Q: What does revTPSS give for Ba₂HfO₄ (001) (space group I4/mmm) (20.0 Å thin film)?
A: The calculated band gap is 3.01 eV.

Q: What does DFT-HSE06 give for Nb₆WRh (100) (space group I4/mmm) (9.1 Å thin film)?
A: The calculated band gap is 0.00 eV.

Q: What does DFT-HSE06 give for ordered Mg₀.₄Cd₀.₆S (11-20) (space group R-3m) (3.8 Å thin film)?
A: The calculated band gap is 2.36 eV.

Q: What does N12-SX give for RbKS (space group Pnma)?
A: The calculated band gap is 3.27 eV.

Task: estimate the DFT-PBEsol result for ZrV6Fe2 (space group C2/m).
Answer: calculated band gap 0.00 eV

Q: What does HISS give for the (110) surface of NiAl4 (space group I4/mmm) (3.9 Å film)?
A: The calculated band gap is 0.00 eV.

Q: What does DFT-HSE06 give for ScPdNi4 (space group F-43m)?
A: The calculated band gap is 0.00 eV.

Task: estimate the DD-RSH-CAM result for Mg₄Zn₂S₄TeSe (space group Cm).
Answer: calculated band gap 4.15 eV